First-principles data

[r2SCAN with HSE06 band edges] Li3HoSb2 (space group P-3m1), Ho_Li defect, 1a site at x = 0, y = 0, z = 0, growth conditions giving the lowest defect formation energy (remark: further charges may be stable): defect formation enthalpy with the Fermi energy at midgap = 0.67 eV
[r2SCAN+rVV10 with HSE06 band edges] AgMg2InSe4 (space group Cm), V_Mg defect, 2a site at x = 0.23, y = 0, z = 0.58, growth conditions giving the lowest defect formation energy: charge-state +2 formation energy (EF at the VB maximum) = 2.43 eV, charge-state 0 formation energy (EF at the VB maximum) = 1.56 eV, charge-state -1 formation energy (EF at the VB maximum) = 1.66 eV, charge-state -2 formation energy (EF at the VB maximum) = 2.58 eV